Calculated properties

compound & case & theory & remark & initial-state O 1s binding energy relative to the average for oxygen in the defect-free film [eV] & O 1s BE shift (initial state only, same atom, defective minus pristine) [eV] \\
\hline
low-density amorphous InGaZnO$_{4}$ (5.24 g/cm³) & O atom (bonded to 2 In, 1 Ga and 1 Zn; 2.96 Å from the defect) at interstitial H (charge -1; as H on metal; nearest metals Zn at 1.7 Å, Zn at 1.8 Å, Zn at 2.9 Å, In at 3.0 Å and Ga at 3.6 Å) & r2SCAN meta-GGA & not checked against measurements; a learned potential made the glass; usually not the lowest form at this charge; includes a lasting rearrangement of the glass; without the cell's charged background, about 0.2 eV higher per unit of positive charge; with the core hole its sign may differ & 0.17 & -0.33 \\